Ti₂NiCoO₆ in R3, rhombohedral by r2SCAN (remark: not the ground state; doubtful) -> directional harmonic mean hole mass ⟨1/mh*⟩⁻¹ 6.748 m_0
LiNaCs₂SiO₄ in P1, triclinic by PBEsol (remark: doubtful) -> directional harmonic mean hole mass ⟨1/mh*⟩⁻¹ 5.657 m_0
Bi₂Sb₄Se₆Te₃ in C2/m, monoclinic by PBE+D3(BJ) -> directional harmonic mean hole mass ⟨1/mh*⟩⁻¹ 0.118 m_0
MgGeO3 in C2/m by PBEsol (remark: doubtful) -> directional harmonic mean hole mass ⟨1/mh*⟩⁻¹ 7.779 m_0
MgZnGe4O10 in Amm2 by r2SCAN (remark: doubtful) -> directional harmonic mean hole mass ⟨1/mh*⟩⁻¹ 1.694 m_0
Sc2Si3N4O3 in P-421m by LDA -> directional harmonic mean hole mass ⟨1/mh*⟩⁻¹ 1.817 m_0
Al6Sb4AsP in C222 by PBE -> directional harmonic mean hole mass ⟨1/mh*⟩⁻¹ 0.189 m_0, highest Γ-point phonon frequency of the simulation cell 365.3 1/cm, enthalpy of mixing ΔH_mix from the I4̄m2 end members Al₃Sb₂P and Al₃Sb₂As -0.554 meV/atom
KRbSeBr₃Cl₃ in R3m, rhombohedral by PBE+D3(BJ) (remark: doubtful) -> directional harmonic mean hole mass ⟨1/mh*⟩⁻¹ 1.363 m_0